Crystal, Space group, Case, Theory, Remark, Result
hafnium zirconium titanium nitride (Hf3Zr4TiN8), Cm, "neutral vacant hafnium site (site 3 of 3), supercell of 48 atoms", r²SCAN, -, density of states within about 0.4 eV of the Fermi level 0.293 states/eV per atom
LaAg8Te6, R-3, -, GGA-PBEsol, -, lowest optical phonon at the zone centre (negative if imaginary) 16.56 cm⁻¹
Mg-Ta-Ni compound MgTaNi2, P4/mmm, "(110) slab, 6.5 Å thick layer", PET-OMat-S (machine-learned potential), -, surface energy 1.63 J/m²
Hf-Pd-Au compound Hf2PdAu3, P4mm, -, GGA-PBEsol, -, volume 17.6 Å³ per atom
NbNiGe, I4/mmm, "(001) surface, 19.3 Å film", r2SCAN-L, -, work function 3.32 eV
barium calcium iron oxide (Ba2CaFeO6), Fm-3m, "(110) slab, 11.5 Å thick layer", HSE, -, magnetic moment 0.40 μB per atom
W-Ag-Cu compound WAgCu, I4mm, "(110) slab, 13.5 Å thick layer", HSE12, -, work function 4.28 eV
titanium platinum silicide (Ti3Pt2Si3), Cmcm, "tantalum substituting for titanium (15-fold site), site fraction 1/18", GGA-PBEsol, -, substitution energy 0.55 eV
K2Cu3Ge5O14, P-1, "neutral vacant oxygen site (site 1 of 7), supercell of 48 atoms", r²SCAN, -, largest spin moment on one atom 0.693 μB
lutetium molybdenum tungsten nitride (Lu2MoWN6), R3, -, SevenNet-0 (machine-learned potential), -, highest zone-centre vibration of the computed cell 728.1 cm⁻¹; energy of mixing from LuWN3 and LuMoN3 in the R3c structure -3.783 meV/atom
Ta-Ti compound TaTi5, P6/mmm, -, r²SCAN, -, formation energy 0.02 eV per atom
Nb6PtGa, I4/mmm, "(100) surface, 9.5 Å film", HSE, doubtful, density of states within about 0.2 eV of the Fermi level 0.875 states/eV per atom